First-principles data

Within HSE, Sb substituting for Sn in RbSn2Cl5 [Fmmm] (1 in 8) is found to have a theoretical E_gap (HOMO-LUMO) of 1.716 eV, a total spin magnetic moment of the cell of 1 Bohr magnetons and a largest atomic spin magnetic moment of 0.604 Bohr magnetons. Within r²SCAN, the YNiSiN (100) surface [P4/nmm, tetragonal] (thickness t = 3.6 Å) is found to have a theoretical band gap of 0.0 eV. Chromium replacing iron (site 1 of 4) in ScTi3Fe8 [R3m, rhombohedral] (1 of 24 replaced) was studied in r²SCAN (remark: doubtful), where its electronic DOS in a window of about ±0.4 eV centered on the Fermi energy equals 0.621 states/eV per atom, its spin polarisation near the Fermi level equals -6.61 %, its total spin magnetic moment of the cell equals 37.09 Bohr magnetons and its largest atomic spin magnetic moment equals 2.576 Bohr magnetons. Zr substituting for Nb in C15 NbCr2 [Fd-3m] (1 in 8) was studied in LDA, where its electronic DOS in a window of about ±0.4 eV centered on the Fermi energy equals 1.065 states/eV per atom. Within r²SCAN, a nanosheet of LiInI4O12 is found to have an electron affinity (EA) of 3.5 eV. Within r²SCAN, SrPS3 [P21/c, monoclinic] is found to have a theoretical largest spacing between adjacent energy levels near the Fermi level of 3.555 eV and a theoretical E_gap (HOMO-LUMO) of 3.555 eV. Within MACE-MPA-0+D3(BJ) (machine-learned potential), Bi3SbSe4Cl4 [Cm] is found to have a mean atomic volume of 30 Å³/atom. The (11-20) surface of ZrNb3C3 [R3m] (4.7 Å film) was studied in HISS (remark: doubtful: it includes the strain energy of another functional's geometry), where its E_surf equals 3.1 J/m².